Simulation summary

HISS gives a vacant nitrogen site next to silicon substituting for aluminum (Va(N)–Si(Al)) in AlN (total magnetic moment 0 μB for q = 0 and 1 μB for q = -1) (remark: such values missed their lab check) an emission FWHM at 0 K for hole capture in charge state -1 of 0.55 eV.

r2SCAN+rVV10//rev-vdW-DF2 gives the reaction Ti(CH3CH(CH3)O)4* → Ti(CH3CH(CH3)O)3* + CH3CH(CH3)O* on Si/Ti-terminated Ti5Si3(0001) (remark: the same calculation in rev-vdW-DF2 missed its lab check; run without spin, with rev-vdW-DF2's change with spin added; the program warned about an electronic state) a forward barrier Ea,fwd, referenced to the adsorbed reactant of 0.45 eV and an apparent activation energy relative to the gas-phase reactant of -3.64 eV.

PBEsol ΔSCF on r2SCAN+rVV10 geometries gives a C atom (bonded to 3 F and C; one of 2 alike) of intact adsorbed hexafluoroacetylacetone (enol) on clean Ge(100)-p(2×2) with buckled dimers (surface concentration Γ = 0.78 nm⁻²) (remark: its lab check passed, but had no case like this; less sure, as electrons probably drifted into a level that the hole pulls down) a BE(C 1s) relative to E_vac of the surface prior to adsorption (single-line experimental calibration) of 296.29 eV.

r2SCAN+rVV10 gives a Cl atom (bonded to Ta; accepting 2 H bonds from O; one of 5 alike) of intact adsorbed TaCl5 on (0001)-oriented β-Si₃N₄ with surface concentrations of 6.0 × 10¹⁴ OH/cm² and 6.0 × 10¹⁴ NH/cm² (surface concentration Γ = 0.67 nm⁻²) (remark: the surface is metastable, as it has a lower form; a bond of the surface opens) a length of the Cl–Ta bond of 2.50 Å, a minimum H-to-acceptor distance in H-bonds accepted from oxygen donors of 2.06 Å and a height h above the top non-H atom of the adsorbate-free slab of 1.8 Å.